Calculated properties

CaMg2Bi2 (P-3m1), -1.5% uniaxial strain along [0001] by LDA → lowest optical phonon at the zone centre (negative if imaginary) 62.18 cm⁻¹
MoSSe (P$\bar{6}$m2, hexagonal), ε_[0001] = +0.5%, uniaxial by PBE+D3(BJ) → lowest optical phonon at the zone centre (negative if imaginary) 32.86 cm⁻¹
MnFe$_2$ (P$\bar{3}$m1, trigonal) by MACE-MPA-0 (machine-learned potential) → lowest optical phonon at the zone centre (negative if imaginary) 124.1 cm⁻¹
Sr$_3$ZrSn$_2$O$_9$ (Cmmm, orthorhombic) by rigid-ion Morse (force field) → lowest optical phonon at the zone centre (negative if imaginary) 81.54 cm⁻¹
CuRhO$_2$ (I4$_1$/amd, tetragonal) by PBE → lowest optical phonon at the zone centre (negative if imaginary) 47.96 cm⁻¹
tetragonal potassium niobium oxide, ε_[100] = +0.8%, uniaxial by r²SCAN+D3(BJ) → lowest optical phonon at the zone centre (negative if imaginary) -178.8 cm⁻¹, mean electronic relative permittivity 5.190, long-wavelength refractive index (mean over directions) 2.278; vs experiment: unstrained KNbO3 (Amm2): electronic permittivity 4.69, refractive index 2.2 (single crystal, at 633 nm)
In3As2Sb (I-4m2) by PBEsol → lowest optical phonon at the zone centre (negative if imaginary) 38.81 cm⁻¹
2H-tungsten telluride (P6$_3$/mmc, hexagonal) by LDA → lowest optical phonon at the zone centre (negative if imaginary) 27.46 cm⁻¹
CdPbO2 (P4mm) by rev-vdW-DF2 → lowest optical phonon at the zone centre (negative if imaginary) 105.5 cm⁻¹
1T-TaSe2 (P-3m1), -2.25% biaxial strain in the (0001) plane, other dimensions held by rev-vdW-DF2 → lowest optical phonon at the zone centre (negative if imaginary) 154.3 cm⁻¹
AlBNP (P3m1, trigonal) by r2SCAN → lowest optical phonon at the zone centre (negative if imaginary) 193.4 cm⁻¹
CuBiAsCl (P3m1, trigonal) by PET-MAD-S 1.6+D3(BJ) (machine-learned potential) → lowest optical phonon at the zone centre (negative if imaginary) 34.73 cm⁻¹